[DFT-HSE06] SrScAgTe3 (Cmcm): average electron effective mass = 0.57 m0
[rVV10] CaAgSeBr (R-3m): average electron effective mass = 0.28 m0
[SOGGA11] Ba2SrS3 (Immm) (remark: doubtful): average electron effective mass = 0.48 m0
[rVV10] ordered CdI0.5Cl1.5 (Cm): average electron effective mass = 0.30 m0
[DFT-r2SCAN] Al3Tl2P3S3 (Pm) (remark: doubtful): average electron effective mass = 0.29 m0
[DFT-PBEsol] BaSr5O2S4 (Cm) (remark: doubtful): average electron effective mass = 0.44 m0
[DFT-PBEsol] Sr2Sn4TeS5 (C2) (remark: doubtful): average electron effective mass = 0.17 m0
[BLYP] ordered ZrS1.75Te0.25 (R3m): average electron effective mass = 0.31 m0
[DFT-r2SCAN] Cu2ZrSe3 (C2/m): average electron effective mass = 0.82 m0
[DFT-PBEsol] Cd7S6Se (R3m): average electron effective mass = 0.10 m0
[DFT-r2SCAN] BeZn3STe3 (R3m): average electron effective mass = 0.21 m0
[r2SCAN+rVV10] MgCdZn3Se5 (Imm2): average electron effective mass = 0.14 m0
[HSE06+D3(BJ)] CdSbO2F (P21/m): average electron effective mass = 1.36 m0
[HISS+SOC] Cs2NaTa3O9 (P-3m1): average electron effective mass = 0.42 m0
[AM05] CaAcGaO4 (I4mm): average electron effective mass = 0.56 m0
[DFT-PBEsol] Na3BiS4 (I-43m): average electron effective mass = 0.55 m0
[DFT-r2SCAN] Pd2P4S5O7 (P1) (remark: doubtful): average electron effective mass = 3.05 m0
[DFT-r2SCAN] Cs2K2GaI5 (C2) (remark: doubtful): average electron effective mass = 0.71 m0
[r2SCAN+D3(BJ)] barium pyroarsenate (Imma): average electron effective mass = 0.33 m0
[rMS-RPBEl] Mg3ZnS3Te (Pm) (remark: doubtful: the cell isn't fully relaxed): average electron effective mass = 0.24 m0
[DFT-r2SCAN] K2AuAgS2 (C2/m): average electron effective mass = 0.40 m0
[SG4] Li2AgAuTiS4 (I222): average electron effective mass = 0.55 m0
[optPBE-vdW] Be2Cd2SeTe3 (Fmm2): average electron effective mass = 0.13 m0
[DFT-PBEsol] ZnInAlO4 (Imma): average electron effective mass = 0.25 m0
[WC] ZnSiN2 (R-3m): average electron effective mass = 0.43 m0
[DFT-r2SCAN] K2LuGaO4 (P2/m): average electron effective mass = 0.35 m0
[DFT-r2SCAN] LiYTe2 (P3m1): average electron effective mass = 0.65 m0
[AK13] SrMgCdAs2O8 (R3): average electron effective mass = 0.50 m0
[mBJ] KTl2InF4 (Pm): average electron effective mass = 1.08 m0
[DFT-PBEsol] ordered Ba0.8Ca0.2S (I4/mmm): average electron effective mass = 0.44 m0
[DFT-HSE06] Pt4SeS3 (I-42m) (remark: doubtful): average electron effective mass = 1.04 m0
[DFT (LDA)] NaSc2BiO6 (R3): average electron effective mass = 0.66 m0